Calculated properties

BEEF-vdW, on RPBE's structures gives a (201)-oriented surface of B20 NiSi a BEEF-vdW hydrogen adsorption energy E_ads of -0.03 eV, an adsorption energy ΔE_ads of CO calculated with the BEEF-vdW functional of -0.81 eV and a ΔΔE_ads(H − CO) from DFT with BEEF-vdW of 0.78 eV.
BEEF-vdW, on RPBE's structures gives a (001)-oriented surface of Pd₁₃S₂ in P1̄ a BEEF-vdW hydrogen adsorption energy E_ads of -0.25 eV, a BEEF-vdW sulfur adsorption energy E_ads of -1.39 eV and a hydrogen adsorption energy minus sulfur adsorption energy with the BEEF-vdW functional of 1.14 eV.
BEEF-vdW, on RPBE's structures gives a (112̄0)-oriented surface of GaCo₄Ge₃ in R3 a BEEF-vdW hydrogen adsorption energy E_ads of -0.21 eV, an adsorption energy ΔE_ads of CO calculated with the BEEF-vdW functional of -1.45 eV and a ΔΔE_ads(H − CO) from DFT with BEEF-vdW of 1.24 eV.
BEEF-vdW, on RPBE's structures predicts that a (100)-oriented surface of TiZrC in C2/m has a BEEF-vdW hydrogen adsorption energy E_ads of -1.30 eV.